Calculated properties

- a-SiO₂ surface with an areal OH density of 4.1 × 10¹⁴ cm⁻², reaction O-H* + O-Nb(NtBu)(NEt2)2* → (O)2Nb(NtBu)(NEt2)* + HNEt2 (later ligand exchange; following O-H* + Nb(NtBu)(NEt2)3 → O-Nb(NtBu)(NEt2)2* + HNEt2; the grafted Nb is bonded to one O of the surface), simulation cell of area 1.45 nm²: r²SCAN+rVV10 (remark: may be largely strain; one patch of a glass that a learned potential made) calculated thin-slab band gap including surface states after the reaction and removal of any gaseous product 4.17 eV
- elementary step chd* → cyclo[CH₂CHCHCHCHCH]* + H* on Mo(110) with coadsorbed PF₃ at 3.6 per nm², 1.12 nm² cell, chd: 1,3-cyclohexadiene: rev-vdW-DF2 r(C···H) of the scissile bond in the transition structure 1.48 Å, rigid-slab imaginary frequency at the first-order saddle point, given as a positive number 813 cm-1, net QTAIM charge on the adsorbate in the transition state -0.74 e, zero-point energy correction to the forward activation energy -0.11 eV
- amorphous gallium-zinc oxide (2:1 Ga:Zn), O atom (neighbours Ga at 1.87 Å (which has 4 O), Ga at 1.94 Å (4 O), Zn at 2.06 Å (3 O), Zn at 2.07 Å (5 O); 3.0 Å from the defect) at an O vacancy (charge 0; the missing O was bonded to 2 Ga and 1 Zn; nearest metals Zn at 1.3 Å, Ga at 1.6 Å, Ga at 2.8 Å, Ga at 3.2 Å and Ga at 3.5 Å): r²SCAN with a full core hole (remark: such values missed their lab check; a learned potential made the glass; includes a lasting rearrangement of the glass) ΔE_onset (O K-edge XAS, relative to the same atom without the defect) 0.56 eV, ΔE_centroid (O K-edge XAS, relative to the same atom without the defect) 0.05 eV
- GaF₃(011̄2), fivefold site, ligand transfer F* + HI → I* + HF, which hands I to a top Ga atom (originally bonded to 5 F), cell area 2.01 nm²: HSE06-D3(BJ)//r²SCAN+rVV10 (remark: not checked against measurements) reactant adsorption energy before reaction (negative means binding) -0.90 eV, reaction energy from the separated reactants to the adsorbed products, before desorption -0.16 eV, energy change of reaction at infinite separation of reactants and products, using the lowest-energy form of the surface found -0.49 eV